When the reaction AlH(CH3)2* → AlH(CH3)* + CH3* on Al-terminated Al3Ti(110) whose surface already holds 3.6 N(CH3)2 per nm² (1.4 nm² cell) is calculated with r2SCAN+rVV10//rev-vdW-DF2 (remark: the same calculation in rev-vdW-DF2 missed its lab check on clean surfaces' barriers; the layer rearranges into a higher form than its reference, and a lower one may exist; the saddle has no imaginary mode on a rigid slab; the top lies below the separated reactants or products), the reverse activation barrier from the separately adsorbed products is 0.51 eV. When the reaction SiH3Cl* → SiH2Cl* + H* on Ni/Si-terminated NiSi(111) precovered with 7.8 Ni per nm² (1.16 nm² cell) is calculated with r2SCAN+rVV10//rev-vdW-DF2 (remark: the same calculation in rev-vdW-DF2 missed its lab check on clean surfaces' barriers; an adsorbed state may be short-lived; the saddle is mainly another motion than the bond's breaking), the reverse activation barrier from the separately adsorbed products is 1.05 eV. We ran optB88-vdW//rev-vdW-DF2 on the reaction Si2Cl6* → SiCl2SiCl3* + Cl* on Si-terminated IrSi(011) (axes b < a < c) precovered with 10.2 P per nm² (1.57 nm² cell) (remark: the same calculation in rev-vdW-DF2 missed its lab check on clean surfaces' barriers; the surface itself rearranges; the layer rearranges into a higher form than its reference, and a lower one may exist; an adsorbed state may be short-lived; the saddle has no imaginary mode on a rigid slab; DFT didn't follow the whole path) and found that its reverse activation barrier from the separately adsorbed products is 0.41 eV. When the reaction Ta((CH3)3CN)(N(CH3)2)* → Ta(N(CH3)2)* + (CH3)3CN* on Al-terminated Al3Ta(110) precovered with 17.2 Al per nm² (1.4 nm² cell) is calculated with rev-vdW-DF2 (remark: this method missed its lab check on clean surfaces' barriers; the surface itself rearranges; an adsorbed state may be short-lived; the barrier may be too high, as the path starts above the reactants' lowest state; the saddle has no imaginary mode on a rigid slab; a lower path, on which other bonds change too, may exist), the reverse activation barrier from the separately adsorbed products is 1.03 eV. We ran optB88-vdW//rev-vdW-DF2 on the elementary step Si3H8* → SiH3SiH2* + SiH3* on Ru/Si-terminated RuSi(110) in the CsCl structure, precovered with 14.4 Si nm⁻² (0.97 nm² cell) (remark: the same calculation in rev-vdW-DF2 missed its lab check on clean surfaces' barriers; the surface itself rearranges) and found that its reverse activation barrier from the separately adsorbed products is 1.89 eV. When the reaction Rh(cyclo[CCHCHCHCH])* → Rh* + cyclo[CCHCHCHCH]* on Si-terminated MnP-type RhSi(011) (axes b < a < c) precovered with 15.2 Si per nm² (1.58 nm² cell) is calculated with rev-vdW-DF2 (remark: this method missed its lab check on clean surfaces' barriers; the saddle has no imaginary mode on a rigid slab; the surface itself rearranges), the reverse activation barrier from the separately adsorbed products is 0.77 eV and the transition-state energy relative to that on the clean surface, both referenced to the gas phase is -1.37 eV. We ran RPBE//rev-vdW-DF2 on the surface reaction CH3OH_ads → CH3O_ads + H_ads on Ru(0001) with 5.9 × 10¹⁴ cm⁻² of preadsorbed CH3 (1.02 nm² cell) and found that its reverse activation barrier from the separately adsorbed products is 1.04 eV and its transition-state energy relative to that on the clean surface, both referenced to the gas phase is 0.07 eV. When the reaction Co(CO)(NO)* → Co(NO)* + CO* on the Al/Co termination of CoAl(110) precovered by O at 11.0 per nm² (0.91 nm² cell) is calculated with r2SCAN+rVV10//rev-vdW-DF2 (remark: the same calculation in rev-vdW-DF2 missed its lab check on clean surfaces' barriers; the energy of spin polarization is rev-vdW-DF2's; the surface itself rearranges; the layer rearranges into a higher form than its reference, and a lower one may exist; the program warned about an electronic state; the slab's lower magnetic state isn't used), the reverse activation barrier from the separately adsorbed products is 1.16 eV. When SiH2Cl2(a) → SiHCl2(a) + H(a) on Si-terminated Mo3Si(110) predosed to a coverage of 8.9 Cl atoms/nm² (1.35 nm² cell) is calculated with optB88-vdW//rev-vdW-DF2 (remark: the same calculation in rev-vdW-DF2 missed its lab check on clean surfaces' barriers; the layer rearranges into a higher form than its reference, and a lower one may exist; the barrier may be too low, as DFT didn't follow the whole path), the reverse activation barrier from the separately adsorbed products is 0.98 eV. We ran RPBE//rev-vdW-DF2 on bond scission in CH3C(CH2)N* to give CH3CN* and CH2* on Si-terminated CoSi2(111) with a pre-existing N adlayer of 5.4 atoms per nm² (1.12 nm² cell) (remark: the surface itself rearranges; the layer rearranges into a lower form than its reference; the layer has a lower arrangement that the search missed; the barrier may be too high, as the path starts above the reactants' lowest state; may include a further rebuilding of the surface; the layer is metastable) and found that its reverse activation barrier from the separately adsorbed products is 1.19 eV. When Si2H6(a) → SiH3SiH2(a) + H(a) on Si-terminated TaSi2(10-12) predosed to a coverage of 7.9 Br atoms/nm² (1.53 nm² cell) is calculated with r2SCAN+rVV10//rev-vdW-DF2 (remark: the same calculation in rev-vdW-DF2 missed its lab check on clean surfaces' barriers; the surface itself rearranges; an adsorbed state may be short-lived; the layer has a lower arrangement that the search missed; the saddle has no imaginary mode on a rigid slab; the layer rearranges into a higher form than its reference, and a lower one may exist; may include a further rebuilding of the surface; DFT didn't follow the whole path), the reverse activation barrier from the separately adsorbed products is 0.50 eV. We ran rev-vdW-DF2 on SiH2Cl2* → SiH2Cl* + Cl* on the Si-terminated NbSi2(10-12) surface with 3.9 N(CH3)2/nm² preadsorbed (1.53 nm² cell) (remark: this method missed its lab check on clean surfaces' barriers; the surface itself rearranges; the barrier may be far too high, as the path may not begin at the reactant's lowest pose; the layer rearranges into a higher form than its reference, and a lower one may exist; getting through the layer probably has a higher barrier; the saddle is mainly another motion than the bond's breaking; further bonds break past the saddle) and found that its reverse activation barrier from the separately adsorbed products is 1.38 eV. When the SiH2I2* → SiHI2* + H* step on Co/Si-terminated CoSi(100) carrying 1.3 preadsorbed N,N'-diisopropylacetamidinate (iPr-amd) ligands per nm² (1.56 nm² cell, iPr-amd: N,N'-diisopropylacetamidinate) is calculated with RPBE//rev-vdW-DF2 (remark: a bond is so stretched that an adsorbate may be little more than its pieces), the reverse activation barrier from the separately adsorbed products is 0.60 eV. When Si3H8* → SiH3SiHSiH3* + H* on tetragonal WSi2(112), Si-terminated, 4.8 CH3 nm⁻² precoverage (1.24 nm² cell) is calculated with rev-vdW-DF2 (remark: this method missed its lab check on clean surfaces' barriers; the layer rearranges into a higher form than its reference, and a lower one may exist; the barrier may be too high, as the path starts above the reactants' lowest state; the surface itself rearranges), the reverse activation barrier from the separately adsorbed products is 1.22 eV. When the reaction SiH2I2* → SiH2I* + I* on Si-terminated PtSi(011) (axes b < a < c) precovered with 15.8 Si per nm² (1.58 nm² cell) is calculated with RPBE//rev-vdW-DF2 (remark: the surface itself rearranges; the layer rearranges into a lower form than its reference; the search may have missed a lower arrangement of the layer), the reverse activation barrier from the separately adsorbed products is 1.71 eV. We ran r2SCAN+rVV10//rev-vdW-DF2 on the elementary step *SiH2Cl2 → *SiH2Cl + *Cl on Si-terminated C54-TiSi2(111) in the presence of 1.7 preadsorbed C6H6 per nm² (1.82 nm² cell) (remark: the same calculation in rev-vdW-DF2 missed its lab check on clean surfaces' barriers; the saddle has no imaginary mode on a rigid slab) and found that its reverse activation barrier from the separately adsorbed products is 0.62 eV and its energy of the activated complex relative to the reactant in the gas phase is -0.36 eV. When the reaction NH3* → NH2* + H* on Mo(110) precovered with 2.3 acac per nm² (1.75 nm² cell, acac: acetylacetonate) is calculated with RPBE//rev-vdW-DF2 (remark: the layer rearranges into a lower form than its reference; the layer has a lower arrangement that the search missed), the reverse activation barrier from the separately adsorbed products is 1.38 eV. When the reaction O2* → 2 O* on Rh(211) precovered with 2.8 CH2CHCH2 per nm² (1.07 nm² cell) is calculated with rev-vdW-DF2 (remark: this method missed its lab check on clean surfaces' barriers; the layer rearranges into a higher form than its reference, and a lower one may exist), the reverse activation barrier from the separately adsorbed products is 2.33 eV. When the reaction Al(CH3)3* → Al(CH3)2* + CH3* on Al/Sc-terminated Al3Sc(111) precovered with 2.5 Me-amd per nm² (2.03 nm² cell, Me-amd: N,N'-dimethylacetamidinate) is calculated with rev-vdW-DF2 (remark: this method missed its lab check on clean surfaces' barriers; the barrier may be too high, as the path starts above the reactants' lowest state; the surface itself rearranges; the layer rearranges into a higher form than its reference, and a lower one may exist), the reverse activation barrier from the separately adsorbed products is 0.95 eV and the energy of the activated complex relative to the reactant in the gas phase is -0.32 eV. We ran RPBE//rev-vdW-DF2 on Si3H8* → SiH3SiHSiH3* + H* on the Ni-terminated (100) surface of δ-Ni2Si (b < a < c setting) with 5.7 CO/nm² preadsorbed (1.05 nm² cell) (remark: the layer rearranges into a higher form than its reference, and a lower one may exist; an adsorbate has partly split) and found that its reverse activation barrier from the separately adsorbed products is 0.58 eV. We ran optB88-vdW//rev-vdW-DF2 on the reaction AlH(CH3)2* → Al(CH3)2* + H* on Al/Ir-terminated IrAl(110) precovered with 15.6 Ir per nm² (1.02 nm² cell) (remark: the same calculation in rev-vdW-DF2 missed its lab check on clean surfaces' barriers; an adsorbed state may be short-lived) and found that its reverse activation barrier from the separately adsorbed products is 0.54 eV. When the reaction Ni(CH2CHCH2)* → Ni(CH2CHCH)* + H* on Al/Ni-terminated NiAl(110) precovered with 6.4 Al(CH3) per nm² (0.94 nm² cell) is calculated with RPBE//rev-vdW-DF2 (remark: the layer rearranges into a higher form than its reference, and a lower one may exist; an adsorbed state may be short-lived), the reverse activation barrier from the separately adsorbed products is 0.21 eV. When the reaction OH* → H* + O* on Al/Rh-terminated RhAl(110) precovered with 8.9 O per nm² (1.01 nm² cell) is calculated with rev-vdW-DF2 (remark: this method missed its lab check on clean surfaces' barriers; the surface itself rearranges; the layer rearranges into a higher form than its reference, and a lower one may exist; the barrier may be too high, as the path starts above the reactants' lowest state; may include a further rebuilding of the surface), the reverse activation barrier from the separately adsorbed products is 1.07 eV. We ran r2SCAN+rVV10//rev-vdW-DF2 on the reaction AlH(CH3)2* → Al(CH3)2* + H* on Al-terminated γ-TiAl(110) precovered with 8.8 Cl per nm² (1.37 nm² cell) (remark: the same calculation in rev-vdW-DF2 missed its lab check on clean surfaces' barriers; the surface itself rearranges; the layer rearranges into a lower form than its reference; an adsorbed state may be short-lived; the layer has a lower arrangement that the search missed; counts from the reactant's rearranged layer; the top may be too high, as its layer is in a higher form than the reactant's; the search may have missed a lower arrangement of the layer; may include a further rebuilding of the surface; the layer is metastable; the slab's lower magnetic state isn't used) and found that its reverse activation barrier from the separately adsorbed products is 0.73 eV.